DFT results

[r²SCAN+rVV10//rev-vdW-DF2] reaction AlCl3* → AlCl2* + Cl* on Al-terminated RuAl(100) precovered with 1.9 chd per nm², 1.61 nm² cell, chd: 1,3-cyclohexadiene (remark: the same calculation in rev-vdW-DF2 missed its lab check on clean surfaces' barriers; the saddle has no imaginary mode on a rigid slab): E_a from the adsorbed reactant = 0.75 eV, transition-state energy referenced to the vapor-phase reactant = -2.09 eV
[rev-vdW-DF2] the reaction Ir(Me-amd)(CO)2* → Ir(CO)2* + Me-amd* on Ir(111) precovered with 5.6 CO per nm², 1.61 nm² cell, Me-amd: N,N'-dimethylacetamidinate (remark: this method missed its lab check on clean surfaces' barriers; a lower path may have been missed; DFT didn't follow the whole path): E_a from the adsorbed reactant = 0.85 eV, transition-state energy referenced to the vapor-phase reactant = -1.71 eV
[r²SCAN+rVV10//rev-vdW-DF2] the reaction MoF5* → MoF4* + F* on Si-terminated tetragonal MoSi2(112) precovered with 6.5 Cl per nm², 1.24 nm² cell (remark: the same calculation in rev-vdW-DF2 missed its lab check on clean surfaces' barriers; the surface itself rearranges; the layer rearranges into a higher form than its reference, and a lower one may exist; may include a further rebuilding of the surface): E_a from the adsorbed reactant = 0.54 eV, transition-state energy referenced to the vapor-phase reactant = -1.09 eV
[r²SCAN+rVV10//rev-vdW-DF2] HCO* dissociation to CH* + O* on the (100) face of Ni-terminated δ-Ni2Si, axes chosen so that b < a < c, carrying 15.3 Si per nm², 1.05 nm² surface supercell (remark: the same calculation in rev-vdW-DF2 missed its lab check on clean surfaces' barriers): E_a from the adsorbed reactant = 0.67 eV, reverse activation barrier from the separately adsorbed products = 2.60 eV, ΔE_TS relative to the clean surface (gas-phase reference for both) = -0.77 eV
[rev-vdW-DF2] reaction Rh(C2H4)2(acac)* → Rh(CH3C(O)CHC(CH2)O)(C2H4)2* + H* on Rh(111) precovered with 11.4 Al per nm², 1.57 nm² cell, acac: acetylacetonate (remark: this method missed its lab check on clean surfaces' barriers; the surface itself rearranges; it may split as it lands; the layer has a lower arrangement that the search missed; the barrier may be far too high, as the path may not begin at the reactant's lowest pose; the search may have missed a lower arrangement of the layer): E_a from the adsorbed reactant = 2.06 eV
[rev-vdW-DF2] HF* → F* + H* on F-precovered Ru(0001) (11.8 F atoms/nm²), 1.02 nm² surface supercell (remark: this method missed its lab check on clean surfaces' barriers; an adsorbed state may be short-lived): E_a from the adsorbed reactant = 1.72 eV
[r²SCAN+rVV10//rev-vdW-DF2] cleavage of cyclo[CH(SiCl3)CHCHCHCH]* to cyclo[CH(SiCl2)CHCHCHCH]* + Cl* on HfSi(210), Si termination, with axis lengths b < c < a (remark: the same calculation in rev-vdW-DF2 missed its lab check): E_a from the adsorbed reactant = 0.44 eV, transition-state energy referenced to the vapor-phase reactant = -0.77 eV
[rev-vdW-DF2] H loss from Ta(CH3)3Cl2* to give Ta(CH2)(CH3)2Cl2* and H* on the Si-terminated (10-12) facet of TaSi2 already carrying 7.9 Cl adatoms per nm², 1.53 nm² surface supercell (remark: this method missed its lab check on clean surfaces' barriers; the surface itself rearranges; the layer rearranges into a lower form than its reference; counts from the reactant's rearranged layer; the top may be too high, as its layer is in a higher form than the reactant's; may include a further rebuilding of the surface): E_a from the adsorbed reactant = 2.31 eV
[r²SCAN+rVV10//rev-vdW-DF2] SiCH3* → CH3* + Si* on Al/Cu-terminated η2-CuAl(001) (axes b < c < a) (remark: the same calculation in rev-vdW-DF2 missed its lab check): E_a from the adsorbed reactant = 0.84 eV
[optB88-vdW//rev-vdW-DF2] WO2Cl2* dissociation to WOCl2* + O* over O-precovered (12.1 nm⁻²), Si-terminated tetragonal WSi2(112), 1.24 nm² surface supercell (remark: the same calculation in rev-vdW-DF2 missed its lab check on clean surfaces' barriers; the surface itself rearranges; the layer rearranges into a higher form than its reference, and a lower one may exist; an adsorbed state may be short-lived; it may split as it lands; the barrier may be far too high, as the path may not begin at the reactant's lowest pose; may include a further rebuilding of the surface; only an estimate, as no saddle converged): E_a from the adsorbed reactant = 0.26 eV
[optB88-vdW//rev-vdW-DF2] the reaction CH3* → CH2* + H* on Si-terminated NbSi2(10-12) precovered with 11.7 Si per nm², 1.53 nm² cell (remark: the same calculation in rev-vdW-DF2 missed its lab check on clean surfaces' barriers; the layer has a lower arrangement that the search missed): E_a from the adsorbed reactant = 1.76 eV, reverse activation barrier from the separately adsorbed products = 1.81 eV, ΔE_TS relative to the clean surface (gas-phase reference for both) = 0.49 eV
[rev-vdW-DF2] dissociation of adsorbed AlH3(N(CH3)3) into adsorbed AlH3 and adsorbed N(CH3)3 on Mo(110) with 8.0 Cl nm⁻² preadsorbed, 1.12 nm² surface supercell (remark: this method missed its lab check on clean surfaces' barriers; the layer rearranges into a higher form than its reference, and a lower one may exist; it may split as it lands; the barrier may be too high, as the path starts above the reactants' lowest state; only an estimate, as no saddle converged): E_a from the adsorbed reactant = 2.11 eV